1. Al6CrV4SiO24 in P1, No. 1: r2SCAN shear modulus 56 GPa, Young's modulus E 143 GPa
2. Hf3SbN3 in C2/m, No. 12: r2SCAN shear modulus 72 GPa, Young's modulus E 187 GPa
3. Pb2Ac2O7 in Fd-3m, No. 227: r2SCAN+rVV10 shear modulus 62 GPa, Young's modulus E 162 GPa
4. SrPt3O6 in Immm, No. 71: r2SCAN shear modulus 63 GPa, Young's modulus E 169 GPa
5. Nb2VO3 in P4/mmm, No. 123: PBEsol shear modulus 153 GPa, Young's modulus E 384 GPa
6. Ba2TiNbO6 in Fm-3m, No. 225: r2SCAN shear modulus 108 GPa, Young's modulus E 271 GPa
7. NaSr2Y2Os6Si6 in I4/mmm: r2SCAN shear modulus 43 GPa, Young's modulus E 102 GPa
8. Ba2IrTaO6 in Fm-3m, No. 225: r2SCAN shear modulus 96 GPa, Young's modulus E 247 GPa
9. K2Br in P63/mmc, No. 194: r2SCAN+rVV10 shear modulus 3 GPa, Young's modulus E 8 GPa
10. Li2La8Si6O24(O2) in P-3, No. 147: r2SCAN shear modulus 42 GPa, Young's modulus E 108 GPa
11. ScZr5GeN2Te in Pmmn, No. 59: PBEsol shear modulus 86 GPa, Young's modulus E 216 GPa
12. Li2NiCoO4 in P-1, No. 2: r2SCAN+U shear modulus 87 GPa, Young's modulus E 217 GPa
13. V2Al3C in P63/mmc: r2SCAN+rVV10 shear modulus 49 GPa, Young's modulus E 131 GPa
14. Ca10NiCr9O40 in I-4m2, No. 119: r2SCAN+U shear modulus 30 GPa, Young's modulus E 80 GPa
15. PrNiF6 in P-1, No. 2: r2SCAN+U shear modulus 38 GPa, Young's modulus E 100 GPa
16. ScCoGe in P-62m, No. 189: r2SCAN shear modulus 70 GPa, Young's modulus E 175 GPa
17. Mg3SiTe in R-3m, No. 166: r2SCAN+rVV10 shear modulus 19 GPa, Young's modulus E 47 GPa
18. Rb2Ti6O13 in C2/m, No. 12: r2SCAN shear modulus 61 GPa, Young's modulus E 158 GPa
19. Na2HfP2 in P-3m1: r2SCAN shear modulus 33 GPa, Young's modulus E 79 GPa
20. WOs2Ir in Cmcm, No. 63: r2SCAN shear modulus 243 GPa, Young's modulus E 603 GPa
21. RbWO3 in Pm-3m, No. 221: r2SCAN shear modulus 143 GPa, Young's modulus E 354 GPa
22. HfSn2S6 in P-31m, No. 162: r2SCAN+rVV10 shear modulus 20 GPa, Young's modulus E 51 GPa
23. LaPa3N4 in Cmmm, No. 65: r2SCAN shear modulus 94 GPa, Young's modulus E 243 GPa
24. HfTa3Si2 in Cmmm, No. 65: r2SCAN shear modulus 127 GPa, Young's modulus E 316 GPa
25. Sr5O(PO4)3 in P63/m, No. 176: r2SCAN shear modulus 40 GPa, Young's modulus E 103 GPa
26. Zr2GeSiSbTe in Pmm2, No. 25: r2SCAN shear modulus 66 GPa, Young's modulus E 163 GPa
27. GeTa2O6 in P-1: r2SCAN shear modulus 72 GPa, Young's modulus E 179 GPa
28. NiGe in P213, No. 198: r2SCAN shear modulus 40 GPa, Young's modulus E 110 GPa
29. ordered Mg0.5Zn0.5As in P212121, No. 19: r2SCAN+rVV10 shear modulus 32 GPa, Young's modulus E 82 GPa
30. Zr2Ta3C4Bi2 in P-3m1, No. 164: PBEsol shear modulus 61 GPa, Young's modulus E 155 GPa
31. RhIrP in P42/mmc, No. 131: r2SCAN shear modulus 100 GPa, Young's modulus E 267 GPa
32. CsGe3P3 in C2/m, No. 12: r2SCAN+rVV10 shear modulus 17 GPa, Young's modulus E 43 GPa